Calculated properties

## Zn-Hf co-doped wurtzite AlN with 16.7% Zn and 16.7% Hf on the cation sites, (0001) film, biaxial strain ε = 0%, one Al₃₂Zn₈Hf₈N₄₈ quasirandom cell, no domain walls
r2SCAN+rVV10 results
remark: not checked against measurements
second-order elastic constant C11: 321 GPa
second-order elastic constant C12: 144 GPa
second-order elastic constant C13: 124 GPa
second-order elastic constant C33: 266 GPa
second-order elastic constant C44: 95 GPa

## w-AlN, (0001) film, 0% biaxial strain, single-domain
PBEsol results
remark: not checked against measurements
second-order elastic constant C11: 378 GPa
second-order elastic constant C12: 136 GPa
second-order elastic constant C13: 107 GPa
second-order elastic constant C33: 354 GPa
second-order elastic constant C44: 111 GPa

## Sr-Zr co-doped wurtzite AlN with 12.5% Sr and 12.5% Zr on the cation sites, zero external stress, random alloy modelled by one Al₃₆Sr₆Zr₆N₄₈ SQS, no domain walls
PBEsol results
remark: not checked against measurements
second-order elastic constant C11: 260 GPa
second-order elastic constant C12: 122 GPa
second-order elastic constant C13: 106 GPa
second-order elastic constant C33: 238 GPa
second-order elastic constant C44: 74 GPa

## wurtzite GaN with Y on 16.7% of the cation sites, (0001) film at +3% biaxial strain, one quasi-random Ga40Y8N48 cell, single domain
PBEsol results
remark: not checked against measurements
second-order elastic constant C11: 241 GPa
second-order elastic constant C12: 97 GPa
second-order elastic constant C13: 94 GPa
second-order elastic constant C33: 230 GPa
second-order elastic constant C44: 81 GPa

## wurtzite AlN with Ca on 12.5% of the cation sites and compensating vacancies on 4.17% of the N sites, stress-free, one quasi-random Al42Ca6N46 cell, single domain
LDA results
remark: not checked against measurements
second-order elastic constant C11: 289 GPa
second-order elastic constant C12: 123 GPa
second-order elastic constant C13: 107 GPa
second-order elastic constant C33: 267 GPa
second-order elastic constant C44: 93 GPa

## wurtzite GaN with 16.7% La on the cation sublattice, (0001) film, biaxial strain ε = +3%, one Ga₄₀La₈N₄₈ quasirandom cell, no domain walls
LDA results
remark: not checked against measurements
second-order elastic constant C11: 229 GPa
second-order elastic constant C12: 95 GPa
second-order elastic constant C13: 93 GPa
second-order elastic constant C33: 261 GPa
second-order elastic constant C44: 72 GPa

## Sc-substituted polar orthorhombic HfO₂ with Sc on 12.5% of cation sites and 3.12% of the O sites vacant to compensate it, (111) film with ε_xx = ε_yy = +2% in the film plane, one quasirandom Hf₂₈Sc₄O₆₂ supercell, monodomain, index 1 for the long axis, index 3 for the polarization direction relative to fluorite
r2SCAN+rVV10 results
remark: not checked against measurements
second-order elastic constant C11: 324 GPa
second-order elastic constant C22: 373 GPa
second-order elastic constant C33: 369 GPa
second-order elastic constant C23: 111 GPa
second-order elastic constant C13: 79 GPa
second-order elastic constant C12: 119 GPa

## vacancy-compensated Mg-doped wurtzite GaN (Mg on 18.8% of cation sites, vacancies on 6.25% of N sites), zero external stress, random alloy modelled by one Ga₃₉Mg₉N₄₅ SQS, no domain walls
r2SCAN results
remark: not checked against measurements
second-order elastic constant C11: 264 GPa
second-order elastic constant C12: 108 GPa
second-order elastic constant C13: 83 GPa
second-order elastic constant C33: 294 GPa
second-order elastic constant C44: 73 GPa

## Zn-Zr co-doped wurtzite GaN with 16.7% Zn and 16.7% Zr on the cation sites, (0001) film, biaxial strain ε = +2%, one Ga₃₂Zn₈Zr₈N₄₈ quasirandom cell, no domain walls
PBEsol results
remark: not checked against measurements
second-order elastic constant C11: 259 GPa
second-order elastic constant C12: 112 GPa
second-order elastic constant C13: 102 GPa
second-order elastic constant C33: 219 GPa
second-order elastic constant C44: 77 GPa

## polar orthorhombic (Pca21) Hf0.75Zr0.25O2 with uncompensated vacancies on 6.25% of the O sites, stress-free, one quasi-random Hf24Zr8O60 cell, single domain, axis 1 the long one and 3 along the polarization as counted from fluorite
PBEsol results
remark: not checked against measurements
second-order elastic constant C11: 367 GPa
second-order elastic constant C22: 365 GPa
second-order elastic constant C33: 329 GPa
second-order elastic constant C23: 119 GPa
second-order elastic constant C13: 115 GPa
second-order elastic constant C12: 149 GPa

## Li-Nb co-doped wurtzite GaN with 16.7% Li and 16.7% Nb on the cation sites, zero external stress, random alloy modelled by one Ga₃₂Li₈Nb₈N₄₈ SQS, no domain walls
r2SCAN results
remark: not checked against measurements; the gap is narrow, which makes responses unsure
second-order elastic constant C11: 246 GPa
second-order elastic constant C12: 109 GPa
second-order elastic constant C13: 81 GPa
second-order elastic constant C33: 195 GPa
second-order elastic constant C44: 71 GPa

## polar orthorhombic (Pca21) Hf0.5Zr0.5O2, (001) film at +1% biaxial strain, one quasi-random Hf16Zr16O64 cell, single domain, axis 1 the long one and 3 along the polarization as counted from fluorite
r2SCAN results
remark: not checked against measurements
second-order elastic constant C11: 312 GPa
second-order elastic constant C22: 391 GPa
second-order elastic constant C33: 378 GPa
second-order elastic constant C23: 120 GPa
second-order elastic constant C13: 86 GPa
second-order elastic constant C12: 108 GPa